Calculated properties

| compound | space group | case | functional | remark | result |
|---|---|---|---|---|---|
| Zr3TaN2 | Cmcm | - | HSE06 | - | density of states within about 0.4 eV of the Fermi level 0.340 states/eV per atom |
| CoSbTe | P2$_{1}$/c | - | HSE06 | doubtful: the average over energy may be far from the value at the Fermi level itself, and can even change the other way | density of states within about 0.4 eV of the Fermi level 0.170 states/eV per atom |
| L12 FePd3 | Pm-3m | Pt substituting for Fe, 1 in 8 | HISS | - | density of states within about 0.4 eV of the Fermi level 0.322 states/eV per atom; spin polarisation near the Fermi level -27.29 %; net spin moment of the cell 33.47 μB; largest spin moment on one atom 3.878 μB |
| In4AsSb3 | P-1 | neutral In-on-Sb antisite (site 2 of 2), 32-atom cell | r2SCAN | - | density of states within about 0.4 eV of the Fermi level 0.462 states/eV per atom |
| Ta$_{2}$CrMn$_{8}$Al | P3m1 | neutral vacant Mn site ($\mathrm{Va_{Mn}}$) (next to 6 Mn), 36-atom supercell | r2SCAN | doubtful | density of states within about 0.4 eV of the Fermi level 0.978 states/eV per atom; spin polarisation near the Fermi level 1.04 %; net spin moment of the cell 34.74 μB; largest spin moment on one atom 2.905 μB |
| T′-La$_{2}$CuO$_{4}$ | - | substitutional Sc on the La site ($\mathrm{Sc_{La}}$), 1-in-10 replacement | PBEsol | - | density of states within about 0.4 eV of the Fermi level 0.206 states/eV per atom |
| TiIr$_{2}$Al$_{8}$ | Immm | substitutional Pb on the Al site ($\mathrm{Pb_{Al}}$) (next to 7 Al, 3 Ir and 1 Ti), x_Pb = 6.25% | PBEsol | doubtful: the average over energy may be far from the value at the Fermi level itself, and can even change the other way | density of states within about 0.4 eV of the Fermi level 0.264 states/eV per atom |
| Pt2Cu3 | Pm | neutral Pt vacancy (site 1 of 4), 30-atom cell | r2SCAN+rVV10 | - | density of states within about 0.4 eV of the Fermi level 0.508 states/eV per atom |
| Ti$_{4}$VAl$_{2}$C$_{3}$ | R3m | - | BEEF-vdW | - | density of states within about 0.4 eV of the Fermi level 0.423 states/eV per atom |
| Mn$_{2}$V$_{3}$O$_{8}$ | C2/m | - | r2SCAN+rVV10 | doubtful: the average over energy may be far from the value at the Fermi level itself, and can even change the other way | density of states within about 0.4 eV of the Fermi level 0.296 states/eV per atom |
| Cd4Pt4Si3Ge | Pm | - | r2SCAN+rVV10 | - | density of states within about 0.4 eV of the Fermi level 0.296 states/eV per atom |
| Cu$_{6}$InSn | P$\bar{6}$m2 | - | r2SCAN | - | density of states within about 0.4 eV of the Fermi level 0.276 states/eV per atom |
| CaPd$_{4}$Al$_{6}$ | P$\bar{6}$m2 | neutral Pd interstitial ($\mathrm{Pd_{i}}$), 33-atom supercell | PBEsol | - | density of states within about 0.4 eV of the Fermi level 0.337 states/eV per atom |
| Ta$_{2}$CN | P$\bar{6}$m2 | - | r2SCAN | - | density of states within about 0.4 eV of the Fermi level 0.487 states/eV per atom |
| ScTiAl6 | P4/mmm | neutral Al-on-Ti antisite, 64-atom cell | vdW-DF | - | density of states within about 0.4 eV of the Fermi level 0.416 states/eV per atom |
| NbSi$_{7}$C$_{8}$ | P$\bar{4}$m2 | substitutional Ge on the Si site ($\mathrm{Ge_{Si}}$) (site 3 of 3), 1-in-14 replacement | r2SCAN | - | density of states within about 0.4 eV of the Fermi level 0.263 states/eV per atom |
| Hf6SiBi2 | P31m | neutral Bi vacancy, 27-atom cell | OFR2 | - | density of states within about 0.4 eV of the Fermi level 0.600 states/eV per atom |
| Cu$_{2}$SiSe$_{4}$ | I$\bar{4}$2m | neutral antisite Cu on the Si sublattice ($\mathrm{Cu_{Si}}$), 35-atom supercell | LDA | - | density of states within about 0.4 eV of the Fermi level 0.705 states/eV per atom |
| Ti$_{3}$Ta$_{4}$SiC$_{4}$ | P3m1 | neutral antisite Ta on the Ti sublattice ($\mathrm{Ta_{Ti}}$) (site 3 of 3), 48-atom supercell | r2SCAN+SOC | - | density of states within about 0.4 eV of the Fermi level 0.465 states/eV per atom |
| Pd2SnP | Pnma | - | optB88-vdW | - | density of states within about 0.4 eV of the Fermi level 0.314 states/eV per atom |
| W$_{2}$Mo$_{2}$GeSi$_{7}$ | Cm | neutral vacant W site ($\mathrm{Va_{W}}$) (next to 2 Ge and 8 Si), 36-atom supercell | PBEsol | - | density of states within about 0.4 eV of the Fermi level 0.135 states/eV per atom |
| ZrTiSn2S8 | P2/m | Br substituting for S (next to 2 Sn and 1 Ti), 1 in 16 | r2SCAN | - | density of states within about 0.4 eV of the Fermi level 0.152 states/eV per atom |
| Hf$_{3}$Zr$_{2}$C$_{5}$ | I4/mmm | neutral vacant Hf site ($\mathrm{Va_{Hf}}$) (site 2 of 2), 50-atom supercell | PBEsol | - | density of states within about 0.4 eV of the Fermi level 0.236 states/eV per atom |
| PdNb$_{2}$S$_{6}$ | C2/m | substitutional Mo on the Nb site ($\mathrm{Mo_{Nb}}$), 1-in-6 replacement | r2SCAN+D3(BJ) | - | density of states within about 0.4 eV of the Fermi level 0.186 states/eV per atom |
| Co$_{6}$AgCu | C2/m | - | vdW-DF-C09 | - | density of states within about 0.4 eV of the Fermi level 1.219 states/eV per atom; spin polarisation near the Fermi level -71.69 %; largest spin moment on one atom 1.622 μB |
| Ti5Se8 | C2/m | S substituting for Se (site 3 of 3), 1 in 16 | r2SCAN+SOC | - | density of states within about 0.4 eV of the Fermi level 0.648 states/eV per atom |
| LaAg$_{2}$Sn$_{2}$ | I4/mmm | neutral vacant Sn site ($\mathrm{Va_{Sn}}$), 25-atom supercell | PBEsol | - | density of states within about 0.4 eV of the Fermi level 0.386 states/eV per atom |
| Zr4NbN5 | R-3m | neutral Zr vacancy (site 2 of 2), 30-atom cell | WC | - | density of states within about 0.4 eV of the Fermi level 0.319 states/eV per atom |
| Co6SiGe2 | P-62m | - | MS-PBEl | - | density of states within about 0.4 eV of the Fermi level 0.763 states/eV per atom; spin polarisation near the Fermi level -63.58 %; largest spin moment on one atom 1.319 μB |
| HfZrV4 | F-43m | W substituting for Hf, 1 in 4 | vdW-DF3-opt2 | - | density of states within about 0.4 eV of the Fermi level 1.652 states/eV per atom |
| tetragonal MgAuCu2 | P4/mmm | neutral N interstitial, 32-site supercell | r2SCAN | - | density of states within about 0.4 eV of the Fermi level 0.305 states/eV per atom |
| La$_{6}$SiP$_{2}$S$_{3}$ | C2/m | neutral vacant S site ($\mathrm{Va_{S}}$) (site 2 of 2), 36-atom supercell | PBEsol | doubtful: it relaxed to a cell whose proportions differ from the given one's by over 8% | density of states within about 0.4 eV of the Fermi level 0.438 states/eV per atom |